0.9 HF/nm² adsorbed on hydroxylated monoclinic HfO₂(001) with an initial bridging-OH coverage of 7.6 nm⁻² (lateral cell area of 1.05 nm²) was studied in HSE06//r2SCAN+rVV10, where its shift of the vacuum level from the unmodified surface, relative to the potential deep in the slab equals -0.29 eV.
Within rev-vdW-DF2//r2SCAN+rVV10, a rearranged variant of OH/a-InGaZnO₄ after 1.7 Br-for-OH substitutions per nm² (lateral cell area of 1.16 nm²) (remark: one patch of a glass that a learned potential made) is found to have a shift of the vacuum level from the unmodified surface, relative to the potential deep in the slab of 0.60 eV.
hydroxylated rutile SnO2(110), with 4.7 terminal OH and 4.7 bridging OH per nm², after adsorbing 3.1 HCl per nm² (lateral cell area of 1.29 nm²) was studied in RPBE//r2SCAN+rVV10 (remark: sensitive to the slab's thickness), where its shift of the vacuum level from the unmodified surface, relative to the potential deep in the slab equals 0.48 eV.
(010)-oriented β-Ga₂O₃ with a hydroxylated surface (5.8 terminal and 5.8 bridging OH/nm² before exchange) on which bromine has displaced 0.7 OH/nm² (lateral cell area of 1.37 nm²) was studied in HSE06//r2SCAN+rVV10, where its shift of the vacuum level from the unmodified surface, relative to the potential deep in the slab equals 0.33 eV.
β-phase Si₃N₄(0001) with 6.0 nm⁻² OH and 6.0 nm⁻² NH, with 6.0 nm⁻² OH exchanged for F (lateral cell area of 1.50 nm²) was studied in r2SCAN+rVV10 (remark: the starting surface has a lower form), where its shift of the vacuum level from the unmodified surface, relative to the potential deep in the slab equals -0.33 eV.
Within HSE06//r2SCAN+rVV10, bare GaAs(110) following chlorine adsorption, 1.5 × 10¹⁴ cm⁻² Cl added (lateral cell area of 1.35 nm²) (remark: r2SCAN+rVV10 missed its lab check on level shifts) is found to have a shift of the vacuum level from the unmodified surface, relative to the potential deep in the slab of 0.44 eV.
Within RPBE//r2SCAN+rVV10, a rearranged variant of OH/a-SiO₂ after 0.7 F-for-OH substitutions per nm² (lateral cell area of 1.45 nm²) (remark: one patch of a glass that a learned potential made) is found to have a shift of the vacuum level from the unmodified surface, relative to the potential deep in the slab of 0.16 eV.
Within HSE06//r2SCAN+rVV10, hydroxylated bixbyite In₂O₃(111) [3.4 bridging OH nm⁻², 1.1 OH nm⁻² → Br] (lateral cell area of 1.78 nm²) is found to have a shift of the vacuum level from the unmodified surface, relative to the potential deep in the slab of 0.74 eV.